Simulation summary

At the r²SCAN level, a (10$\bar{1}$0) slab of TiNiGa in P$\bar{6}$2m, no. 189 (11.6 Å thick layer) shows a WF of 4.31 eV. According to r²SCAN, a sheet of VS2 in P-3m1 (2 layers) has a WF of 5.62 eV. At the AM05 level, a (11-20) film of SrAl$_2$Si$_2$ (approximately 8 Å thick, indexed in the ordered unit cell, with Y on the outermost Sr sites) shows a WF of 3.83 eV. According to PBEsol, a (100) slab of Mn$_2$RuPtP$_2$ in Pmn2$_1$, no. 31 (5.4 Å thick layer) has a WF of 4.71 eV. At the r²SCAN level, a (100) slab of Ni$_2$InSb in Pmn2$_1$, no. 31 (3.8 Å thick layer) shows a WF of 4.40 eV. According to PW91, the (11-20) surface of Ni2Ge in P63/mmc (7.9 Å film) has a WF of 4.75 eV. At the PBE level, a (001) slab of RuCo in P2/m, no. 10 (6.4 Å thick layer) shows a WF of 4.97 eV. According to r2SCAN+SOC, a (101) slab of RbAu$_4$In$_2$ in I4/mcm, no. 140 (12.1 Å thick layer) has a WF of 3.19 eV. At the rev-vdW-DF2 level, a sheet of BiTaSe4 shows a WF of 5.66 eV. At the PBE level, a (11$\bar{2}$0) slab of Ge$_4$SiC$_3$ in P3m1, no. 156 (6.7 Å thick layer) shows a WF of 4.54 eV. According to r2SCAN+rVV10, a (10$\bar{1}$0) slab of δ′-niobium nitride (10.1 Å thick layer) has a WF of 4.09 eV. Measurements on NbN (phase not stated) find a work function of 3.92 eV. At the PBEsol level, the (10-10) surface of CrMn3Te4 in P-3m1 (3.6 Å film) (remark: not the ground state) shows a WF of 4.45 eV. At the PW91 level, the (001) surface of β-MoB in Cmcm (9.2 Å film) shows a WF of 4.16 eV. According to PBEsol, the (100) surface of MnFe5 in P2/m (7.2 Å film) (remark: doubtful) has a WF of 4.14 eV. According to LDA, a (010) slab of CoNiB$_2$ in Amm2, no. 38 (4.4 Å thick layer) has a WF of 5.02 eV. At the r²SCAN level, a (111) slab of L12-ordered Fe$_3$Pt (4.3 Å thick layer) shows a WF of 4.84 eV. At the PBE level, the (001) surface of NbW2Si6 in C2/m (4.5 Å film) shows a WF of 4.77 eV. According to LDA, a (101) film of NiCu (film thickness ~8 Å, {111}-oriented with respect to the parent cubic axes, Al in place of the outermost Cu) has a WF of 5.00 eV. At the PBE level, a (010) slab of Pt$_2$GeSi in Pmc2$_1$, no. 26 (18.3 Å thick layer) shows a WF of 4.61 eV. According to r²SCAN, a (110) film of hafnium carbide (HfC) (approximately 14 Å thick) has a WF of 3.60 eV. According to r²SCAN, a (10$\bar{1}$0) slab of Mg$_5$Au in R32, no. 155 (9.3 Å thick layer) has a WF of 3.57 eV. At the PBEsol level, a (010) slab of Ti$_2$SiGe in P$\bar{6}$m2, no. 187 (5.2 Å thick layer) shows a WF of 3.88 eV. At the PBEsol level, a (11$\bar{2}$0) slab of NiAs-type nickel bismuthide in P6$_3$/mmc, no. 194 (6.2 Å thick layer) shows a WF of 4.44 eV. According to LDA+U, a sheet of H$_2$FeO$_2$ in P$\bar{3}$m1, no. 164 (2-layer) (remark: doubtful: the run may have ended in a false, metastable or unconverged electronic or spin state) has a WF of 1.74 eV.